Simulation summary

PdSBr2 in #2 / r2SCAN+rVV10 shifted to the HSE06 gap / refractive index at 589 nm in a direction 25° from the a axis 2.66 / n (λ = 589 nm, E at 36° to b) 2.99 / RI at 589 nm (28° from the c axis) 3.40
BiAgSCl2 in #63 / r2SCAN shifted to the HSE06 gap + spin-orbit coupling / real part of the refractive index for E ∥ a at 589 nm 3.19 / refractive index along the b axis at 589 nm 2.86 / nc(589 nm) 2.83
Na2Mn2Cl7 in C2/m / r2SCAN+U+rVV10 shifted to the HSE06 gap / refractive index at 589 nm in a direction 18° from the a axis 0.28 / RI at 589 nm (28° from the c axis) 1.62 / n (λ = 589 nm, E at 20° to b) 1.68
MoCrCsF6 in #15 / r2SCAN+U shifted to the HSE06 gap / RI at 589 nm (10° from the c axis) 1.45 / refractive index at 589 nm in a direction 12° from the a axis 1.47 / refractive index along the b axis at 589 nm 1.47
Be2KCsCl6 in #15 / r2SCAN+rVV10 shifted to the HSE06 gap / RI at 589 nm (35° from the c axis) 1.53 / refractive index along the b axis at 589 nm 1.58 / refractive index at 589 nm in a direction 55° from the a axis 1.59
C7H6O3S in #14 / r2SCAN+rVV10 shifted to the HSE06 gap / refractive index along the b axis at 589 nm 1.71 / refractive index at 589 nm for light polarized almost perpendicular to the bc plane 1.93 / RI at 589 nm (8° from the c axis) 2.19
Cr3AlMg2S8 in #166 / r2SCAN shifted to the HSE06 gap / ordinary refractive index at 589 nm 2.70 / nc(589 nm) 2.64
YPm2Li3Te6 in #12 / r2SCAN+rVV10 shifted to the HSE06 gap / refractive index along c* at a wavelength of 589 nm 3.05 / refractive index along the b axis at 589 nm 3.29 / real part of the refractive index for E ∥ a at 589 nm 3.29
SbS24I3 in R3m / r2SCAN+rVV10 shifted to the HSE06 gap / ordinary refractive index at 589 nm 2.61 / nc(589 nm) 2.12
CrAsS4 in #12 / r2SCAN+rVV10 shifted to the HSE06 gap / RI at 589 nm (9° from the c axis) 3.36 / refractive index at 589 nm for light polarized almost perpendicular to the bc plane 2.95 / RI (λ = 589 nm, close to the ac-plane normal) 3.63
V2AgF11 in #140 / r2SCAN shifted to the HSE06 gap / ordinary refractive index at 589 nm 1.96 / nc(589 nm) 2.02
LiBaIrF6 in P312 / r2SCAN shifted to the HSE06 gap + spin-orbit coupling / ordinary refractive index at 589 nm 1.54 / nc(589 nm) 1.55
C18H18N2S2 in Cc / r2SCAN+rVV10 shifted to the HSE06 gap / refractive index at 589 nm for light polarized nearly perpendicular to the ab plane 1.81 / refractive index along the b axis at 589 nm 1.90 / refractive index at 589 nm in a direction 4° from the a axis 1.99
Gd2Te3 (gadolinium sesquitelluride) in #62 / r2SCAN+rVV10 shifted to the HSE06 gap / real part of the refractive index for E ∥ a at 589 nm 3.76 / refractive index along the b axis at 589 nm 3.52 / nc(589 nm) 3.78
SmNbO4 in C2/c / r2SCAN shifted to the HSE06 gap / refractive index along the b axis at 589 nm 2.08 / refractive index at 589 nm for light polarized almost perpendicular to the bc plane 2.12 / RI at 589 nm (7° from the c axis) 2.19
KRhSe2O8 in #148 / r2SCAN shifted to the HSE06 gap / ordinary refractive index at 589 nm 1.93 / nc(589 nm) 1.89